| crystal | case | functional | remark | result |
|---|---|---|---|---|
| oxidation by aqueous HO2⁻ of the Si-Si bond at a (100)-like SiF2-Si edge site of the H-terminated Si10 cage model of silicon | explicit solvation by 3 extra waters, 1 molar etchant, oxidation in more than one elementary step | r2SCAN-D4/SMD//B3LYP-D4 | this method missed its lab check | Gibbs free energy of association of the separated reactants into the reactant complex at 25 °C 24.7 kJ mol⁻¹; G(adduct intermediate) − G(separated reactants) at 25 °C -43.7 kJ mol⁻¹; Gibbs free energy of TS2 (Si–O formation, Si–Si and O–O cleavage, H transfer) relative to the separated reactants at 25 °C -56.6 kJ mol⁻¹; ΔGPC relative to isolated reactants (T = 25 °C) -557.2 kJ mol⁻¹ |
| Si(100)-(2×1):H with one H per dimer atom | full inhibitor layer of butanal (bound by butanal + H* → C4H9O*), lateral cell area 1.18 nm², 6.8 molecules per square nanometre | optB88-vdW//r2SCAN+rVV10 | r2SCAN+rVV10 missed its lab check on layers' densities and losses; this layer may not form | average ΔE of reaction per molecule -1.89 eV; ΔEr of re-attaching the weakest-held molecule -1.80 eV |